MgTiRh4Zn2 (space group P4/mmm), P4/mmm order with 33% unlike pairs | r²SCAN | average DOS within approximately ±0.4 eV of the Fermi level: 0.343 states/eV per atom | configurational energy relative to the ordered P4/mmm structure containing 100% unlike pairs: 9.706 meV per atom